{"compound": "VSe2", "space_group": "No. 160", "system": "isolated sheet, number of layers: 2", "method": "LDA+SOC", "net moment [μB per atom]": 0.27}
{"compound": "Fe5Co3Ni2", "space_group": "No. 12", "method": "r2SCAN meta-GGA", "net moment [μB per atom]": 2.18}
{"compound": "CrRhAs", "space_group": "No. 189", "method": "AM05", "remark": "not the ground state", "net moment [μB per atom]": 1.17}
{"compound": "KTi3O6", "space_group": "No. 11", "method": "HSE06 hybrid DFT", "net moment [μB per atom]": 0.10}
{"compound": "Hf2VS4Se2", "space_group": "No. 12", "system": "isolated sheet, number of layers: 2", "method": "r2SCAN+rVV10", "net moment [μB per atom]": 0.11}
{"compound": "WV2O6", "space_group": "P42/mnm", "system": "(100) surface, 4.6 Å film", "method": "HSE12s", "net moment [μB per atom]": 0.44}
{"compound": "Ni4Zn", "space_group": "No. 87", "method": "DFT-LDA", "net moment [μB per atom]": 0.22}
{"compound": "NpCl4", "space_group": "No. 141", "method": "r2SCAN meta-GGA", "net moment [μB per atom]": 0.60}
{"compound": "Co3Si", "space_group": "Pmmn", "system": "(100) surface, 7.9 Å film", "method": "DFT-LDA", "net moment [μB per atom]": 0.87}
{"compound": "monoclinic EuI2(001)", "system": "7.7 Å slab", "method": "HISS", "net moment [μB per atom]": 2.33}
{"compound": "NpIrSn(10-10)", "space_group": "No. 189", "system": "19.0 Å slab", "method": "DFT-LDA", "net moment [μB per atom]": 1.13}
{"compound": "CsVS2", "space_group": "C2/c", "method": "r2SCAN+SOC", "net moment [μB per atom]": 0.00}
{"compound": "Fe4Rh5Cu", "space_group": "P4/mmm", "method": "HSE06 hybrid DFT", "net moment [μB per atom]": 1.89}
{"compound": "CuS2C2O6F6", "space_group": "No. 2", "system": "isolated sheet, layer number N = 1", "method": "HISS", "net moment [μB per atom]": 0.06}
{"compound": "L12 Fe3Ni(111)", "space_group": "No. 221", "system": "8.0 Å slab", "method": "r2SCAN meta-GGA", "net moment [μB per atom]": 2.29}
{"compound": "FeWO4Cl", "space_group": "P4/nmm", "system": "sheet, 1 layer", "method": "HSE06 hybrid DFT", "remark": "not the ground state", "net moment [μB per atom]": 0.71}
{"compound": "CrCoPt2", "space_group": "No. 139", "method": "DFT-LDA", "remark": "not the ground state", "net moment [μB per atom]": 0.69}
{"compound": "CoPtCu(110)", "space_group": "No. 99", "system": "7.6 Å slab", "method": "r2SCAN meta-GGA", "net moment [μB per atom]": 0.71}
{"compound": "LaFe2Si(11-20)", "space_group": "No. 166", "system": "6.1 Å slab", "method": "optPBE-vdW", "net moment [μB per atom]": 0.88}
{"compound": "L12 PtNi3(111)", "space_group": "No. 221", "system": "8.3 Å slab", "method": "DFT (PBEsol)", "remark": "doubtful", "net moment [μB per atom]": 0.61}
{"compound": "VSiO3", "system": "slab cut parallel to the (001) plane, with a thickness of about 10 Å, orientation given in the ordered crystal's own axes", "method": "HISS", "remark": "not the ground state", "net moment [μB per atom]": 0.50}
{"compound": "Fe3Co2Pd(110)", "space_group": "No. 123", "system": "7.7 Å slab", "method": "HSE06 hybrid DFT", "net moment [μB per atom]": 2.23}
{"compound": "BaFe2H6", "system": "slab cut parallel to the (10-11) plane, ~9 Å thick, indexed on the ordered crystal's axes, outermost H replaced by Cl", "method": "r2SCAN meta-GGA", "remark": "doubtful: the cells may differ in a second way, such as a distortion that only some of them made, so their differences needn't come from the stated change", "net moment [μB per atom]": 0.59}
{"compound": "Y2RuFe3", "space_group": "No. 194", "method": "r2SCAN meta-GGA", "net moment [μB per atom]": 1.14}
{"compound": "PuSi(001)", "space_group": "No. 62", "system": "5.6 Å slab", "method": "DFT (PBEsol)", "net moment [μB per atom]": 2.99}
{"compound": "MgTbNi", "space_group": "No. 63", "method": "r2SCAN meta-GGA", "net moment [μB per atom]": 2.13}
{"compound": "Nb2Co3Zn2(0001)", "space_group": "No. 166", "system": "19.0 Å slab", "method": "DFT (PBEsol)", "net moment [μB per atom]": 0.09}
{"compound": "TiTaMnIr", "system": "slab cut parallel to the (110) plane, roughly 9 Å in thickness, outermost Ir sites occupied by Co", "method": "SCAN+rVV10", "remark": "doubtful", "net moment [μB per atom]": 0.20}
{"compound": "PtNi2", "space_group": "C2/m", "system": "(100) surface, 15.4 Å film", "method": "HSE06 hybrid DFT", "remark": "doubtful: the cells may be in different spin or electronic states, so their differences needn't come from the stated change", "net moment [μB per atom]": 0.82}
{"compound": "WCo5Pt6", "space_group": "Cmmm", "system": "(010) surface, 17.0 Å film", "method": "DFT (PBEsol)", "net moment [μB per atom]": 0.74}
{"compound": "U3FePt2Ga3", "space_group": "No. 174", "method": "SOGGA", "remark": "doubtful", "net moment [μB per atom]": 0.46}
{"compound": "CrPt5", "space_group": "Cmmm", "system": "(010) surface, 17.5 Å film", "method": "DFT (PBEsol)", "net moment [μB per atom]": 0.40}